Crystal & Space group & Method & Density of electronic states at ε_F [per eV per atom] \\
\hline
intermetallic BaSrPd & C2/m, monoclinic & r²SCAN+rVV10 & 0.39 \\
barium silver phosphide (Ba2Ag3P4) & Ibam, orthorhombic & DFT (r2SCAN) & 0.26 \\